DFT results

LiAuF6 (R-3), -1.6% biaxial strain in the (0001) plane
functional: SevenNet-0 (machine-learned potential)
lowest zone-centre optic mode frequency (negative when imaginary): 91.43 cm⁻¹

wurtzite gallium arsenide, under an applied pressure of 0.5 GPa
functional: bond-order (force field)
lowest zone-centre optic mode frequency (negative when imaginary): 93.41 cm⁻¹

PdF2 (P42/mnm), on the lattice of NiF2
functional: PET-OMat-S (machine-learned potential)
lowest zone-centre optic mode frequency (negative when imaginary): -127.7 cm⁻¹

ordered Si₀.₅Ge₀.₂₅Sn₀.₂₅ (P4̄m2), uniaxially strained by -1% along [001]
functional: DFT (r2SCAN)
lowest zone-centre optic mode frequency (negative when imaginary): 84.20 cm⁻¹

sodium tungstate (Cmcm)
functional: DFT-PBE
lowest zone-centre optic mode frequency (negative when imaginary): 33.99 cm⁻¹

ordered Ge₀.₁₂₅Si₀.₈₇₅ (P4̄m2)
functional: revPBE
lowest zone-centre optic mode frequency (negative when imaginary): 103.1 cm⁻¹

PtAsCu6 (Fm-3m)
functional: DFT-PBE
lowest zone-centre optic mode frequency (negative when imaginary): 80.59 cm⁻¹

NbVN2 (P3m1)
functional: PET-OMAD-S (machine-learned potential)
lowest zone-centre optic mode frequency (negative when imaginary): 108.9 cm⁻¹

Hf₃Nb₃CrN₇ (Cm)
functional: SevenNet-0 (machine-learned potential)
lowest zone-centre optic mode frequency (negative when imaginary): 62.84 cm⁻¹

L12 TaRh₃
functional: rev-vdW-DF2
lowest zone-centre optic mode frequency (negative when imaginary): 121.1 cm⁻¹

Hg3S2Se (I-4m2)
functional: PET-OMat-S (machine-learned potential)
lowest zone-centre optic mode frequency (negative when imaginary): 23.66 cm⁻¹

GaSc4InN6 (C2/m)
functional: PET-OMAD-S (machine-learned potential)
lowest zone-centre optic mode frequency (negative when imaginary): 112.5 cm⁻¹

InGaS2 (P-6m2)
functional: PBE+D3(BJ)
lowest zone-centre optic mode frequency (negative when imaginary): 22.00 cm⁻¹

Cd2HgS2Se (P3m1)
functional: DFT-PBE
lowest zone-centre optic mode frequency (negative when imaginary): 25.99 cm⁻¹

ScAl₃C₃ (P6₃/mmc)
functional: CHGNet 0.3.0 (machine-learned potential)
lowest zone-centre optic mode frequency (negative when imaginary): 57.27 cm⁻¹

AlB2-type tantalum diboride (P6/mmm)
functional: DFT (r2SCAN)
lowest zone-centre optic mode frequency (negative when imaginary): 404.5 cm⁻¹